1. cubic ReSTe (space group F-43m), (001) slab, 10.2 Å thick film: LDA E_vac − EF 4.9 eV